Simulation summary

Calculations on Ca4FeO5 in C2/m with PBEsol+U yield a high-frequency dielectric constant of 4.18, a min. optical phonon freq. of 99 1/cm, a highest zone-centre phonon wavenumber with the longitudinal-optical (LO) correction of 582 1/cm and a dielectric factor 1/ε∞ − 1/ε0 in the Fröhlich coupling of 0.193.
With DFT (r2SCAN), we obtain for SrLa4Ti4O15 in P-3c1 a high-frequency dielectric constant of 5.52, a lowest optical phonon frequency ω_opt(Γ) of 46 1/cm, a highest zone-centre phonon wavenumber with the longitudinal-optical (LO) correction of 784 1/cm and a mean polar phonon frequency of 122 1/cm.
With r²SCAN0, we obtain for CaCd2(O2)3 in Pbca, No. 61 a high-frequency dielectric constant of 3.16, a lowest optical phonon frequency ω_opt(Γ) of 47 1/cm and a highest zone-centre phonon wavenumber with the longitudinal-optical (LO) correction of 973 1/cm.
With PBE0, we obtain for LuZn3Hf3F21 in C2/c a high-frequency dielectric constant of 1.95, a lowest optical phonon frequency ω_opt(Γ) of 27 1/cm and a highest zone-centre phonon wavenumber with the longitudinal-optical (LO) correction of 656 1/cm.
With PBEsol+U, we obtain for MnV5O12 in C2/m, No. 12 a high-frequency dielectric constant of 13.63, a lowest optical phonon frequency ω_opt(Γ) of -289 1/cm, a highest zone-centre phonon wavenumber with the longitudinal-optical (LO) correction of 954 1/cm and a refractive index for light polarised along the slowest principal axis of 4.68.
Calculations on NaAl(CN2)2 in Pnnm, No. 58 with B3LYP yield a high-frequency dielectric constant of 3.18, a lowest optical phonon frequency ω_opt(Γ) of 77 1/cm and a highest zone-centre phonon wavenumber with the longitudinal-optical (LO) correction of 2305 1/cm.
Calculations on Cs12Li5AuTa6O24 in Cm, No. 8 with r²SCANh yield a high-frequency dielectric constant of 2.81, a lowest optical phonon frequency ω_opt(Γ) of -39 1/cm and a highest zone-centre phonon wavenumber with the longitudinal-optical (LO) correction of 897 1/cm.
With DFT (r2SCAN), we obtain for lanthanum scandate in R3c, No. 161 a high-frequency dielectric constant of 4.65, a lowest optical phonon frequency ω_opt(Γ) of 50 1/cm, a highest zone-centre phonon wavenumber with the longitudinal-optical (LO) correction of 693 1/cm and a mean polar phonon frequency of 82 1/cm.
With hybrid DFT (HSE06), we obtain for TeSeO4 in Pnma, No. 62 a high-frequency dielectric constant of 3.84, a lowest optical phonon frequency ω_opt(Γ) of -21 1/cm and a highest zone-centre phonon wavenumber with the longitudinal-optical (LO) correction of 874 1/cm.
Calculations on Cu3Nb2O8 in P-1 with HSE06, on the structure from r²SCAN+U yield a high-frequency dielectric constant of 4.76.
Calculations on barium selenite in R3m, No. 160 with DFT (r2SCAN) yield a high-frequency dielectric constant of 3.64, a lowest optical phonon frequency ω_opt(Γ) of 101 1/cm, a highest zone-centre phonon wavenumber with the longitudinal-optical (LO) correction of 776 1/cm and a mean polar phonon frequency of 111 1/cm.
Calculations on LiBi3S5 in C2/m, No. 12 with DFT (r2SCAN) yield a high-frequency dielectric constant of 11.34.